DFT results

Within r2SCAN+rVV10, an N atom (bonded to O and Co) of intact adsorbed Co(CO)3(NO) on Ru(0001), with a quarter layer of O in hcp hollows (2×2) (coverage 0.99 per nm²) is found to have a bonded N–O distance of 1.15 Å, a bonded N–Co distance of 1.63 Å and a Δz above the uppermost heavy atom of the adsorbate-free surface of 2.7 Å.